Computed values

Crystal	Symmetry	System	Functional	Result
Zn3In2Te6	C2	temperature: 300	r2SCAN+rVV10	c-axis lattice thermal conductivity at 300 K from the Boltzmann transport equation with r2SCAN 4.49 W/(m K)
tetragonal GeRu2V2	I4/mmm, No. 139	-	phonons alone in r2SCAN, at 300 K	electron MFP at 300 K from r²SCAN 5.5 nm
Ba4Bi3	I-43d	(110) surface	r2SCAN+rVV10	surface energy per unit area 0.6 J/m2
tetragonal As3CsZn4(001)	P4/mmm, No. 123	-	r2SCAN+rVV10	surface energy per unit area 0.4 J/m2